Calculated properties

Task: estimate the revPBE result for a (100)-oriented tetragonal ZrO<sub>2</sub> surface (9.0 Å thick layer).
Answer: calculated direct gap E<sub>g</sub>,dir 3.162 eV
In the lab, ZrO2 (tetragonal, P42/nmc) shows a smallest direct gap of 5.87 eV (film, nanostructure, 5 nm layers in Al2O3 nanolaminate, Al2O3 absorption subtracted, optical transmission and reflection).

Q: What does HSE give for Ge<sub>2</sub>SiN<sub>4</sub> (P2<sub>1</sub>/m, monoclinic)?
A: The calculated maximum gap around the Fermi energy is 4.515 eV and the calculated HOMO-LUMO energy gap ΔE<sub>HL</sub> is 4.515 eV.

Q: What does SevenNet-l3i5 (machine-learned potential) give for hafnium nickel silicide (HfNi<sub>2</sub>Si<sub>2</sub>) (I4/mmm, tetragonal)?
A: The V/N is 13.7 Å³/atom.

Task: estimate the SevenNet-0 (machine-learned potential) result for the (100) surface of LaAlO3 (I4/mcm) (5.4 Å film).
Answer: surface energy σ 1.05 J/m^2

Q: What does PBE+D3 give for a neutral P vacancy in Ga4As3P (P-43m) (32-atom cell, from the pure elements) (remark: doubtful: it includes the strain energy of another functional's geometry)?
A: The formation energy E<sub>f</sub> is 3.32 eV.

Task: estimate the GGA-PBEsol result for a (010) slab of hafnium tantalum carbide (Hf<sub>2</sub>Ta<sub>3</sub>C<sub>5</sub>) (Immm, orthorhombic) (6.8 Å thick layer).
Answer: surface energy σ 1.79 J/m^2

Q: What does GGA-PBE give for a (110)-oriented CsCl-type AlRu surface (6.3 Å thick layer)?
A: The workfunction is 4.57 eV.

Task: estimate the r²SCAN result for the (101) surface of L10 NiFe (P4/mmm) (12.3 Å film).
Answer: net magnetic moment μ 1.80 μB per atom

Task: estimate the PBE+D3(BJ) result for a sheet of TaWS4 (Pmma) (2 layers).
Answer: cleavage energy 0.59 J/m^2

Q: What does GGA-PBE give for the (001) surface of NbPS (Immm) (5.9 Å film)?
A: The DOS within ~0.2 eV of E<sub>F</sub> is 0.477 states/eV per atom.

Q: What does GGA-PBEsol give for cerium hafnium oxide (CeHfO<sub>4</sub>) (P4/mmm, tetragonal)?
A: The ρ<sub>calc</sub> is 8.981 g/cc, the ⟨d<sub>NN</sub>⟩ is 2.226 Å, the mean interatomic distance between cerium and its 8 nearest neighbouring atoms is 2.304 Å and the mean interatomic distance between hafnium and its 8 nearest neighbouring atoms is 2.210 Å.

Q: What does PBE+D3 give for an ultrathin sheet of indium telluride (In<sub>3</sub>Te<sub>4</sub>) (R-3m, rhombohedral) (1 ML)?
A: The DOS within ~0.2 eV of E<sub>F</sub> is 0.195 states/eV per atom.

Q: What does r²SCAN give for the v<sub>Cd</sub><sup>×</sup> defect (next to 2 S and 2 Te) in Cd<sub>2</sub>Zn<sub>4</sub>S<sub>3</sub>Te<sub>3</sub> (Cm, monoclinic) (36-atom supercell, elemental reference states)?
A: The formation energy E<sub>f</sub> is 2.14 eV.

Task: estimate the PBE+D3(BJ) result for the (11-20) surface of ZnSiN2 (R3m) (9.1 Å film).
Answer: EA 4.14 eV

Q: What does WC give for the Li<sub>i</sub><sup>×</sup> defect in magnesium zinc oxide (MgZn<sub>3</sub>O<sub>4</sub>) (P3m1, trigonal) (32-atom supercell, elemental reference states) (remark: doubtful: it includes the strain energy of another functional's geometry)?
A: The formation energy E<sub>f</sub> is -0.17 eV.

Q: What does GFN1-xTB (tight binding) give for PbGe<sub>2</sub>Si<sub>3</sub>C<sub>6</sub> (P31m, trigonal)?
A: The directionally averaged hole effective mass (harmonic mean) is 0.869 m0, the G<sub>Hill</sub> is 107.1 GPa, the E<sub>VRH</sub> is 266.9 GPa, the largest normal-mode wavenumber at the simulation cell's Brillouin-zone center is 731.6 cm^-1, the Poisson's ratio (Hill) is 0.246 and the speed of sound (longitudinal, polycrystalline) is 7.480 km/s.

Q: What does MACE-MPA-0 (machine-learned potential) give for cadmium chloride (CdCl<sub>2</sub>) (R-3m, rhombohedral) (remark: doubtful: it includes the strain energy of another functional's geometry)?
A: The enthalpy of formation is -1.21 eV atom⁻¹.
Experiment gives CdCl2 (R-3m) a formation enthalpy of -1.353 eV/atom (C19, 298.15 K).

Task: estimate the r2SCAN+D3(BJ) result for a sheet of InSbSeTe2 (R3m) (1 layer) (remark: doubtful).
Answer: EA 4.85 eV

Task: estimate the MACE-MPA-0 (machine-learned potential) result for intermetallic La<sub>4</sub>Sn<sub>2</sub>Pb (I-42d, tetragonal).
Answer: G<sub>Hill</sub> 23.22 GPa, E<sub>VRH</sub> 57.35 GPa, largest normal-mode wavenumber at the simulation cell's Brillouin-zone center 109.1 cm^-1, ΔE<sub>mix</sub> vs. I-43d La<sub>4</sub>Pb<sub>3</sub> and I-43d La<sub>4</sub>Sn<sub>3</sub> 0.134 meV/atom, Poisson's ratio (Hill) 0.235 and speed of sound (longitudinal, polycrystalline) 3.094 km/s

Q: What does GGA-PBEsol give for a (001)-oriented intermetallic Nb<sub>2</sub>W surface (Fmmm, orthorhombic) (13.7 Å thick layer)?
A: The surface energy σ is 2.39 J/m^2.

Q: What does RPBE give for hafnium niobium carbide (HfNbC<sub>2</sub>) (P4/mmm, tetragonal) (remark: doubtful: it includes the strain energy of another functional's geometry)?
A: The enthalpy of formation is -0.78 eV atom⁻¹.

Q: What does PW91 give for the Pt<sub>Ir</sub><sup>×</sup> defect in iridium platinum silicide (IrPtSi<sub>2</sub>) (P2<sub>1</sub>/m, monoclinic) (32-atom supercell, elemental reference states) (remark: doubtful: it includes the strain energy of another functional's geometry)?
A: The formation energy E<sub>f</sub> is 0.25 eV.

Task: estimate the LAK result for the Nb<sub>Zr</sub> defect in barium zirconium tin oxide (Ba<sub>2</sub>ZrSnO<sub>6</sub>) (P4/mmm, tetragonal) (1-in-4 replacement) (remark: doubtful: it includes the strain energy of another functional's geometry).
Answer: substitutional energy 2.96 eV

Task: estimate the PET-OMat-S (machine-learned potential) result for a (110)-oriented zinc-blende CdTe surface (F-43m, cubic) (9.2 Å thick layer).
Answer: surface energy σ 0.19 J/m^2